First-principles data

At the PBEsol on rescaled r²SCAN geometries level, a free-standing 2.35 nm thick (0001) film of Ru (P63/mmc) (11 atomic layers) (remark: not checked against measurements) shows an excess energy over the bulk crystal (0 K) of 0.216 eV/atom and an excess energy per nominal surface area (0 K) of 3.03 J/m².